Calculated properties

crystal & space group & theory & mean atomic volume [Å^3/atom] \\
\hline
Sr2As3P3 & Cm & LDA & 22.1 \\
ordered Mg0.25Cd0.25Hg0.5Te0.125Se0.875 & I4mm, #107 & PET-OMat-S (machine-learned potential) & 24.3 \\
HfZrMo & I4mm, #107 & PBEsol & 19.3 \\
MgLaAu2Zn2 & C2/m, #12 & r2SCAN & 20.5 \\
Ga3PAs2 & Pm, #6 & GFN1-xTB (tight binding) & 23.5 \\
ScTlGeBr6 & P312 & SevenNet-l3i5 (machine-learned potential) & 36.4 \\
RbLiPdF6 & P312 & WC & 16.3 \\
Zr3HfTi2Ge2P & Amm2, #38 & r2SCAN & 18.1 \\
BaIn3Bi2 & C2/m, #12 & rev-vdW-DF2 & 33.5 \\
Hf2ZrS3Se3 & P31m, #157 & MACE-MPA-0+D3(BJ) (machine-learned potential) & 22.9 \\
ordered Zr0.5Ti0.5PtSi & Pmc2_1, #26 & MACE-MPA-0 (machine-learned potential) & 15.8 \\
Ba3P2O2Se6 & P-3m1, #164 & B3LYP & 29.9 \\